Simulation summary

rhombohedral Ca2Pt3O8 [R-3m]; r²SCAN; modulus of elasticity in shear 47 GPa; tensile modulus 126 GPa
monoclinic Li2Ag5Cd5 [C2/m]; r²SCAN; modulus of elasticity in shear 23 GPa; tensile modulus 63 GPa
trigonal Ti2TaC3 [P-3m1]; r²SCAN; modulus of elasticity in shear 218 GPa; tensile modulus 521 GPa
monoclinic Sr2ZnMoO6 [P2_1/c]; r²SCAN; modulus of elasticity in shear 60 GPa; tensile modulus 159 GPa
Pd3PtIn4 [Im-3m]; r²SCAN; modulus of elasticity in shear 32 GPa; tensile modulus 90 GPa
orthorhombic Ca3Zn2Ge3 [Cmcm]; r²SCAN; modulus of elasticity in shear 42 GPa; tensile modulus 101 GPa
orthorhombic Y2AsO [Pmmn]; r²SCAN; modulus of elasticity in shear 51 GPa; tensile modulus 129 GPa
orthorhombic Cu2HgSiTe2Se2 [Fmm2]; r²SCAN; modulus of elasticity in shear 24 GPa; tensile modulus 62 GPa
orthorhombic Mn4Fe3Al [Immm]; r²SCAN; modulus of elasticity in shear 71 GPa; tensile modulus 175 GPa
cubic Zn4B6O13 [I-43m]; r²SCAN; modulus of elasticity in shear 95 GPa; tensile modulus 247 GPa
orthorhombic HfNb3C4 [Cmmm]; r²SCAN; modulus of elasticity in shear 211 GPa; tensile modulus 512 GPa
Fe6Ge2B [P-62m]; r²SCAN; modulus of elasticity in shear 86 GPa; tensile modulus 222 GPa